1. Sn2ZnCdN4 (space group Pc, No. 7), (010) surface plane: r²SCAN+rVV10 surface energy 1.73 J/m2
2. PbSc2C (space group P63/mmc, No. 194), (10-12) surface plane: r2SCAN surface energy 1.32 J/m2
3. Zr9Sc4S24 (space group Cm, No. 8), (134) surface plane: r²SCAN+rVV10 (remark: may be polar) surface energy 0.75 J/m2
4. Sc2Ca2O5 (space group Cmcm, No. 63), (130) surface plane: r²SCAN+rVV10 surface energy 1.24 J/m2
5. Tc2Mo2Ti3 (space group Cmcm, No. 63), (071) surface plane: r2SCAN surface energy 2.80 J/m2
6. W2O3 (space group R-3c, No. 167), (01-12) surface plane: r²SCAN+U surface energy 1.53 J/m2
7. Sc7Pd39BeSn8Si (space group Imm2), (110) surface: PBEsol surface energy 1.48 J/m2
8. Nb2SrSe4 (space group Pbcn, No. 60), (100) surface plane: r²SCAN+rVV10 (remark: may be polar) surface energy 1.12 J/m2
9. BeCdS2 (space group Pna21, No. 33), (110) surface plane: r²SCAN+rVV10 surface energy 0.63 J/m2
10. CoReHf2 (space group Fm-3m, No. 225), (111) surface plane: r2SCAN surface energy 2.64 J/m2
11. NbNaS6 (space group Cmcm, No. 63), (021) surface plane: r2SCAN (remark: perhaps lowered by a distortion) surface energy 0.05 J/m2
12. Rh3Co3Nb2 (space group Im-3m, No. 229), (211) surface plane: r2SCAN surface energy 2.60 J/m2
13. Y2Ge5 (space group Pmmn, No. 59), (110) surface plane: r2SCAN surface energy 0.88 J/m2
14. Hf3Lu2 (space group Cmcm, No. 63), (100) surface plane: r2SCAN surface energy 0.97 J/m2
15. Cd4Pt (space group Im-3m, No. 229), (411) surface plane: r2SCAN surface energy 0.93 J/m2
16. Cu2Au5In (space group I4/mmm), (101) surface: r2SCAN surface energy 0.87 J/m2